First-principles data

Calculations on a periodically ordered alloy containing 1 Bi_As per 8 As lattice sites in GaAs [F$\bar{4}$3m] (cell formula Ga$_{8}$As$_{7}$Bi, SG F$\bar{4}$3m, charge 0, tensile axis [111], other σ$_{ij}$ = 0) with DFT (r2SCAN) yield a true stress in tension at 1% strain of 1.27 GPa, a true stress in tension at 2.5% strain of 3.06 GPa, a true stress in tension at 5% strain of 5.83 GPa, a true stress in tension at 7.5% strain of 8.21 GPa, a true stress in tension at 10% strain of 10.0 GPa and a true stress in tension at 12.5% strain of 11.2 GPa.

With r2SCAN+rVV10, we obtain for SnS$_{2}$ [P$\bar{3}$m1] (1T polytype, pulled in tension in the [2$\bar{1}$$\bar{1}$0] direction, other stresses relaxed) a true stress in tension at 1% strain of 1.19 GPa, a true stress in tension at 2.5% strain of 2.78 GPa, a true stress in tension at 5% strain of 5.03 GPa, a true stress in tension at 7.5% strain of 6.83 GPa, a true stress in tension at 10% strain of 8.22 GPa and a true stress in tension at 12.5% strain of 9.35 GPa.

Calculations on SiC [F$\bar{4}$3m] (uniaxial strain ε$_{zz}$, z ⊥ (100), ε$_{xx}$ = ε$_{yy}$ = ε$_{xy}$ = 0) with DFT (r2SCAN) yield a true stress in tension at 1.2% strain of 4.94 GPa, a true stress in tension at 3% strain of 12.2 GPa, a true stress in tension at 6% strain of 23.9 GPa, a true stress in tension at 9% strain of 35.0 GPa, a true stress in tension at 12% strain of 45.4 GPa and a true stress in tension at 15% strain of 55.1 GPa.

Calculations on CuAl2 [I4/mcm] (C16 structure, in tension along [100], other stresses relaxed) with DFT (r2SCAN) yield a true stress in tension at 1% strain of 1.71 GPa, a true stress in tension at 2.5% strain of 4.04 GPa, a true stress in tension at 5% strain of 7.33 GPa, a true stress in tension at 7.5% strain of 10.8 GPa, a true stress in tension at 8.1% strain of 11.3 GPa and a true stress in tension at 8.8% strain of 11.6 GPa.

With DFT (PBEsol), we obtain for SiO2 [P41212] (α-cristobalite structure, in tension along [001], other stresses relaxed) (remark: past the first instability in r2SCAN) a true stress in tension at 42.5% strain of 47.7 GPa, a true stress in tension at 45% strain of 51.3 GPa, a true stress in tension at 47.5% strain of 54.6 GPa, a true stress in tension at 50% strain of 52.7 GPa, a true stress in tension at 51.2% strain of 51.7 GPa and a true stress in tension at 52.5% strain of 50.1 GPa.

Calculations on an ordered alloy with Li on 1 of 16 Mo sites in Mo [Im-3m] (neutral Mo15Li cell of symmetry Pm-3m, in tension along [100], other stresses relaxed) with DFT (PBEsol) yield a true stress in tension at 1% strain of 3.41 GPa, a true stress in tension at 2.5% strain of 8.13 GPa, a true stress in tension at 5% strain of 14.9 GPa, a true stress in tension at 7.5% strain of 20.3 GPa, a true stress in tension at 10% strain of 24.2 GPa and a true stress in tension at 12.5% strain of 26.1 GPa.

Calculations on GaSb [F$\bar{4}$3m] (uniaxial tension along [111] superimposed on a constant hydrostatic pressure of 4 GPa, other stress components relaxed, stress and strain relative to the hydrostatic state) with DFT (PBEsol) yield a true stress in tension at 15% strain of 12.5 GPa, a true stress in tension at 17.5% strain of 13.3 GPa, a true stress in tension at 20% strain of 13.6 GPa, a true stress in tension at 22.5% strain of 13.5 GPa and a true stress in tension at 25% strain of 12.6 GPa.

Calculations on CdSe [F$\bar{4}$3m] (under [100] uniaxial tensile stress) with DFT (PBEsol) (remark: past the first instability in r2SCAN) yield a true stress in tension at 42.5% strain of 16.9 GPa, a true stress in tension at 45% strain of 16.6 GPa and a true stress in tension at 47.5% strain of 15.7 GPa.

Calculations on a periodically ordered alloy containing 1 Li_W per 16 W lattice sites in W [Im$\bar{3}$m] (charge-neutral W$_{15}$Li cell with Pm-3m symmetry, uniaxial tensile loading along [100], all other stress components relaxed to zero) with RPBE yield a true stress in tension at 1% strain of 3.27 GPa, a true stress in tension at 2.5% strain of 7.79 GPa, a true stress in tension at 5% strain of 14.2 GPa, a true stress in tension at 7.5% strain of 19.2 GPa, a true stress in tension at 10% strain of 22.2 GPa and a true stress in tension at 12.5% strain of 23.8 GPa.

Calculations on MgF$_{2}$ [P4$_{2}$/mnm] (rutile-type, [001] uniaxial tension, all other stress components relaxed) with DFT (PBEsol) (remark: past the first instability in r2SCAN) yield a true stress in tension at 35% strain of 22.3 GPa, a true stress in tension at 37.5% strain of 22.0 GPa and a true stress in tension at 40% strain of 21.6 GPa.

With DFT (r2SCAN), we obtain for AlAs [F$\bar{4}$3m] (under [210] uniaxial tensile stress) a true stress in tension at 15% strain of 13.1 GPa, a true stress in tension at 17.5% strain of 14.5 GPa, a true stress in tension at 20% strain of 15.6 GPa, a true stress in tension at 22.5% strain of 16.4 GPa, a true stress in tension at 25% strain of 16.9 GPa and a true stress in tension at 27.5% strain of 17.0 GPa.

With DFT (r2SCAN), we obtain for ZrN [Fm-3m] (under a constant hydrostatic tension of 2 GPa, in tension along [100], other stresses relaxed, stress and strain counted from the hydrostatic state) (remark: past the first instability in r2SCAN) a true stress in tension at 10% strain of 27.8 GPa, a true stress in tension at 12.5% strain of 28.5 GPa and a true stress in tension at 15% strain of 27.7 GPa.

Calculations on ZrC [Fm$\bar{3}$m] (under [100] uniaxial tensile stress) with DFT (r2SCAN) (remark: past the first instability in r2SCAN) yield a true stress in tension at 25% strain of 30.1 GPa and a true stress in tension at 27.5% strain of 29.4 GPa.

Calculations on a periodically ordered alloy containing 1 S_Ge per 16 Ge lattice sites in Ge [Fd$\bar{3}$m] (cell formula Ge$_{15}$S, SG R3m, charge 0, tensile axis [111], other σ$_{ij}$ = 0) with DFT (r2SCAN) yield a true stress in tension at 15% strain of 9.99 GPa, a true stress in tension at 17.5% strain of 10.4 GPa, a true stress in tension at 20% strain of 10.3 GPa and a true stress in tension at 22.5% strain of 9.49 GPa.

Calculations on Al$_{3}$Nb [I4/mmm] (D0₂₂, uniaxial tension along [101], other stresses relaxed) with RPBE yield a true stress in tension at 15% strain of 19.2 GPa, a true stress in tension at 16.5% strain of 19.3 GPa, a true stress in tension at 17.5% strain of 19.2 GPa, a true stress in tension at 18.8% strain of 18.8 GPa and a true stress in tension at 20% strain of 18.3 GPa.

With DFT (PBEsol), we obtain for KTaO3 [Pm-3m] (cubic perovskite structure, in tension along [111], other stresses relaxed) (remark: past the first instability in r2SCAN) a true stress in tension at 1% strain of 2.53 GPa, a true stress in tension at 2.5% strain of 6.25 GPa, a true stress in tension at 5% strain of 12.3 GPa, a true stress in tension at 7.5% strain of 18.2 GPa, a true stress in tension at 10% strain of 23.8 GPa and a true stress in tension at 12.5% strain of 29.2 GPa.

With RPBE, we obtain for Ni3Al [Pm-3m] (L12 structure, in tension along [110], other stresses relaxed) a true stress in tension at 1% strain of 2.08 GPa, a true stress in tension at 2.5% strain of 4.73 GPa, a true stress in tension at 5% strain of 7.75 GPa, a true stress in tension at 6.2% strain of 8.68 GPa, a true stress in tension at 7.5% strain of 9.12 GPa and a true stress in tension at 8.8% strain of 9.02 GPa.

Calculations on Pt$_{2}$Si [I4/mmm] (under [001] uniaxial tensile stress) with DFT (PBEsol) yield a true stress in tension at 1% strain of 1.63 GPa, a true stress in tension at 2.5% strain of 4.13 GPa, a true stress in tension at 5% strain of 8.07 GPa, a true stress in tension at 7.5% strain of 11.5 GPa, a true stress in tension at 10% strain of 14.9 GPa and a true stress in tension at 12.5% strain of 18.1 GPa.

With RPBE, we obtain for Co [P63/mmc] (in uniaxial strain normal to (11-20), lateral lattice held) a true stress in tension at 1.2% strain of 3.71 GPa, a true stress in tension at 3% strain of 8.37 GPa, a true stress in tension at 6% strain of 14.2 GPa and a true stress in tension at 9% strain of 17.4 GPa.

Calculations on an ordered alloy with Ag on 1 of 16 Ru sites in Ru [P63/mmc] (neutral Ru15Ag cell of symmetry P-6m2, in tension along [0001], other stresses relaxed) with DFT (PBEsol) yield a true stress in tension at 1% strain of 5.23 GPa, a true stress in tension at 2.5% strain of 12.5 GPa, a true stress in tension at 5% strain of 22.8 GPa, a true stress in tension at 7.5% strain of 30.5 GPa, a true stress in tension at 10% strain of 33.7 GPa and a true stress in tension at 12.5% strain of 34.7 GPa.

With DFT (r2SCAN), we obtain for CdTe [F$\bar{4}$3m] (uniaxial strain ε$_{zz}$, z ⊥ (110), ε$_{xx}$ = ε$_{yy}$ = ε$_{xy}$ = 0) (remark: past the first instability in r2SCAN) a true stress in tension at 18% strain of 6.74 GPa, a true stress in tension at 21% strain of 6.88 GPa, a true stress in tension at 24% strain of 6.79 GPa and a true stress in tension at 27% strain of 6.54 GPa.

Calculations on Pd$_{2}$Si [P$\bar{6}$2m] (Fe$_{2}$P structure, under uniaxial tensile stress along [2$\bar{1}$$\bar{1}$0]) with RPBE yield a true stress in tension at 13.8% strain of 5.98 GPa, a true stress in tension at 15% strain of 5.90 GPa and a true stress in tension at 17.5% strain of 5.49 GPa.

Calculations on AlFe [Pm$\bar{3}$m] (under [100] uniaxial tensile stress) with RPBE yield a true stress in tension at 1% strain of 1.65 GPa, a true stress in tension at 2.5% strain of 3.93 GPa and a true stress in tension at 5% strain of 7.29 GPa.

Calculations on a periodically ordered alloy containing 1 C_N per 8 N lattice sites in TiN [Fm$\bar{3}$m] (neutral Ti8N7C cell of symmetry Fm-3m, in tension along [100], other stresses relaxed) with DFT (r2SCAN) yield a true stress in tension at 1% strain of 5.29 GPa, a true stress in tension at 2.5% strain of 12.0 GPa, a true stress in tension at 5% strain of 20.4 GPa, a true stress in tension at 7.5% strain of 26.2 GPa, a true stress in tension at 10% strain of 29.6 GPa and a true stress in tension at 12.5% strain of 31.2 GPa.

Calculations on SrF$_{2}$ [Fm$\bar{3}$m] (fluorite lattice, pulled along [100], free to deform laterally and in shear) with DFT (PBEsol) yield a true stress in tension at 1% strain of 0.98 GPa, a true stress in tension at 2.5% strain of 2.49 GPa, a true stress in tension at 5% strain of 4.97 GPa, a true stress in tension at 7.5% strain of 7.44 GPa, a true stress in tension at 10% strain of 9.92 GPa and a true stress in tension at 12.5% strain of 12.4 GPa.

Calculations on NiGe [Pnma] (MnP-type phase, cell edges b < a < c, stretched along [010] with zero transverse and shear stresses) with RPBE yield a true stress in tension at 1% strain of 0.86 GPa, a true stress in tension at 2.5% strain of 2.21 GPa, a true stress in tension at 5% strain of 4.44 GPa, a true stress in tension at 7.5% strain of 6.50 GPa, a true stress in tension at 10% strain of 8.43 GPa and a true stress in tension at 12.5% strain of 10.2 GPa.